{"compound": "ordered Si₀.₅Ge₀.₃₁₂₅Sn₀.₁₈₇₅", "space_group": "No. 1", "system": "neutral silicon vacancy (site 6 of 8), 32-atom cell", "method": "PBEsol", "density of states within about 0.4 eV of the Fermi level [states/eV per atom]": 0.187}
{"compound": "IrAl₃", "space_group": "No. 194", "system": "molybdenum-on-iridium substitution, 12.5% Mo", "method": "r2SCAN+SOC", "density of states within about 0.4 eV of the Fermi level [states/eV per atom]": 0.152}
{"compound": "Ta₂Nb₄As₃P₃", "space_group": "No. 8", "system": "vanadium-on-niobium substitution (site 1 of 4), 1 in 12", "method": "HISS", "density of states within about 0.4 eV of the Fermi level [states/eV per atom]": 0.158}
{"compound": "alpha-NbPd₃", "system": "tungsten-on-niobium substitution, 1 in 9", "method": "SG4", "density of states within about 0.4 eV of the Fermi level [states/eV per atom]": 0.511}
{"compound": "Au₂InSn₂Sb", "space_group": "No. 160", "system": "neutral gold-on-tin antisite (next to 4 Au, 3 Sb and 3 Sn), 24-atom cell", "method": "HSE06", "density of states within about 0.4 eV of the Fermi level [states/eV per atom]": 0.299}
{"compound": "UReB4", "space_group": "Cmmm", "system": "Hf substituting for U, 1 in 4", "method": "TASK", "density of states within about 0.4 eV of the Fermi level [states/eV per atom]": 0.505}
{"compound": "ditantalum silicide", "space_group": "No. 140", "system": "iridium-on-tantalum substitution, 1 in 16", "method": "r2SCAN", "density of states within about 0.4 eV of the Fermi level [states/eV per atom]": 0.532}
{"compound": "In2PSb", "space_group": "Amm2", "method": "r2SCAN", "density of states within about 0.4 eV of the Fermi level [states/eV per atom]": 0.395}